First-principles data

With DFT-HSE06, we obtain for ZrNi₂As₂ (space group No. 139) a softest optical mode frequency at q = 0 (negative if unstable) of 94.06 cm⁻¹.
Calculations on Ca₂Cu₂PAs (space group No. 187) (-0.8% strain applied along the [1-100] axis) with DFT-PBEsol yield a softest optical mode frequency at q = 0 (negative if unstable) of 91.29 cm⁻¹.
With optB88-vdW, we obtain for TiWCu (space group I4mm) a softest optical mode frequency at q = 0 (negative if unstable) of 156.9 cm⁻¹.
Calculations on black P (space group Cmce) (+3% shear strain between [100] and [001]) with r2SCAN+D3(BJ) yield a softest optical mode frequency at q = 0 (negative if unstable) of 133.8 cm⁻¹.
Calculations on K2BaTa2O7 (space group I4/mmm) (at 16 GPa) with DFT-r2SCAN yield a softest optical mode frequency at q = 0 (negative if unstable) of 74.59 cm⁻¹.
Calculations on NbO (space group No. 221) (+3% biaxial strain in (110), no Poisson relaxation) with DFT-HSE06 yield a softest optical mode frequency at q = 0 (negative if unstable) of 87.65 cm⁻¹.
Calculations on Pd₂Sn₃ (space group No. 164) (same cell size and shape as Pd₂Ga₃) with DFT-r2SCAN yield a softest optical mode frequency at q = 0 (negative if unstable) of 106.2 cm⁻¹.
Calculations on Li₆YLuAs₄ (space group No. 12) (+3% (100) biaxial strain) with DFT-PBEsol yield a softest optical mode frequency at q = 0 (negative if unstable) of 77.25 cm⁻¹.